Calculated properties

crystal & system & theory & remark & reactive chemisorption energy, gas-phase reference (negative = exothermic) [eV] \\
\hline
Cu(110) with adsorbed HCl and no other surface species or termination layer & coverage 0.93 per nm², reacted: split into Cl (on Cu) and H (on Cu), 1 Cl-H bond opened & rev-vdW-DF2 & the same calculation in r2SCAN+rVV10 missed its lab check; other products may be lower & -1.55 \\
pyridine adsorbed on Si(100)-(2×1), with one F on each dimer atom & coverage 0.85 per nm², reacted: its N on 1 Si, 1 of its C on 1 Si, inserted into a surface bond, and in the surface 1 Si-Si bond opened & rev-vdW-DF2//r²SCAN+rVV10 & not checked against measurements; other products may be lower & -0.55 \\